{"compound": "monoclinic Au3SnSb", "space_group": "#11", "method": "r2SCAN+rVV10", "Sb 5s electron count per atom (filled states)": 1.8, "E_F-referenced center of mass of the occupied Sb 5s partial DOS [eV]": -9.44, "Sb 5p electron count per atom (filled states)": 3.5, "E_F-referenced center of mass of the occupied Sb 5p partial DOS [eV]": -3.21}